RuCuAl₂ (space group P4/mmm, tetragonal) | r2SCAN | theoretical density: 6.92 g cm⁻³ | energy relative to the most stable decomposition products: 21 meV/atom | energy of cohesion: 4.91 eV/atom | density of states at the Fermi level: 0.30 per eV per atom
Ag₂Hg₄Ni₃F₃₀ (space group R-3, rhombohedral) | r²SCAN+rVV10 | theoretical density: 5.94 g cm⁻³ | energy relative to the most stable decomposition products: 10 meV/atom | energy of cohesion: 2.74 eV/atom
EuB₂O₄ (space group C2/c, monoclinic) | r2SCAN | theoretical density: 4.94 g cm⁻³ | energy relative to the most stable decomposition products: 11 meV/atom | energy of cohesion: 6.57 eV/atom; vs measured: EuB2O4 (Pbcn): density 4.61 g/cm³
TiBeC (space group P6₃/mmc, hexagonal) | r2SCAN | theoretical density: 4.42 g cm⁻³ | energy of cohesion: 5.99 eV/atom | density of states at the Fermi level: 0.147 per eV per atom
SrGd₁₁Cu₃ZrO₂₄ (space group P1, triclinic) | HSE06 | theoretical density: 7.54 g cm⁻³
La₃Pd₂Ga (space group Cmcm, orthorhombic) | r2SCAN | theoretical density: 7.34 g cm⁻³ | energy relative to the most stable decomposition products: 11 meV/atom | energy of cohesion: 4.59 eV/atom | density of states at the Fermi level: 0.75 per eV per atom
MoNiP₆ (space group C2/m, monoclinic) | r2SCAN | theoretical density: 4.27 g cm⁻³ | energy relative to the most stable decomposition products: 207 meV/atom | energy of cohesion: 4.03 eV/atom | density of states at the Fermi level: 0.28 per eV per atom
Cu3MoAsSe3 (space group I-43m) | r2SCAN | theoretical density: 5.70 g cm⁻³ | energy of cohesion: 3.80 eV/atom
LaTa₂N₄ (space group Cmcm, orthorhombic) | r2SCAN | theoretical density: 10.63 g cm⁻³ | energy relative to the most stable decomposition products: 2 meV/atom | energy of cohesion: 7.02 eV/atom | density of states at the Fermi level: 0.18 per eV per atom
Ti₃TaN₂ (space group Cmcm, orthorhombic) | r2SCAN | theoretical density: 7.76 g cm⁻³ | energy relative to the most stable decomposition products: 64 meV/atom | energy of cohesion: 6.60 eV/atom | density of states at the Fermi level: 0.40 per eV per atom
BaMn₃O₄ (space group Cccm, orthorhombic) | r2SCAN | theoretical density: 4.99 g cm⁻³ | energy relative to the most stable decomposition products: 201 meV/atom | energy of cohesion: 4.86 eV/atom | density of states at the Fermi level: 0.07 per eV per atom
Sr₃Ir (space group Cmcm, orthorhombic) | rev-vdW-DF2 | theoretical density: 5.38 g cm⁻³ | energy relative to the most stable decomposition products: 3 meV/atom | density of states at the Fermi level: 0.62 per eV per atom